| compound | case | method | remark | binding energy offset of the titanium 2p3/2 photoemission peak from the substrate's own peak [eV] | ΔBE_initial(Ti 2p3/2) vs. substrate peak [eV] | final-state contribution to the Ti 2p3/2 core-level shift relative to the substrate peak [eV] |
|---|---|---|---|---|---|---|
| bare (100) face of TiN | surface Ti atom (bonded to 5 N, and to Si of the adsorbate; 0.1 Å below the adsorbate-free surface's top heavy atom) beside reacted SiHCl3 (split into Cl2HSi (on Ti) and Cl (on Ti)), coverage 0.86 per nm² | r²SCAN ΔSCF on r²SCAN+rVV10 geometries | its lab check passed, but had no case like this; other products may be lower | 0.03 | -0.01 | 0.04 |